First-principles data

Within one-shot HSE06 on r²SCAN+rVV10 orbitals and geometries, an isolated TiO₂(100) slab of 4 cation layers cleaved from bulk anatase (I41/amd) (no adsorbates) (remark: not checked against measurements; these methods wrongly put other TiO2 phases below rutile) is found to have a formation energy from the bulk rutile polymorph (P42/mnm) of 259.5 meV per cation and an excess energy of the underlying bulk polymorph over bulk rutile (P42/mnm) of -90.5 meV per cation.